## Hf₃Zr₃MnInBi in P3, (2,2) superlattice
DFT-PBEsol results
ΔE_f: -0.25 eV per atom

## TiNi₅ in Cmmm
MACE-MPA-0 (machine-learned potential) results
ΔE_f: -0.31 eV per atom

## MgMnSe₂ in P4/nmm, (4,4) superlattice
DFT-r2SCAN results
remark: not the ground state
ΔE_f: -1.17 eV per atom

## LaBrClI in Pm, (3,3) superlattice
DFT-PBEsol results
ΔE_f: -2.16 eV per atom

## SnZnTe₂ in P6₃mc
r2SCAN+rVV10 results
ΔE_f: -0.28 eV per atom

## Cr₂Ga in I4/mmm
DFT-r2SCAN results
ΔE_f: 0.13 eV per atom

## MoV4 in I4/m
DFT-PBEsol results
ΔE_f: -0.06 eV per atom

## Sn₂CdGeSeSTe₂ in Pm, (1,1) superlattice
rev-vdW-DF2 results
ΔE_f: -0.31 eV per atom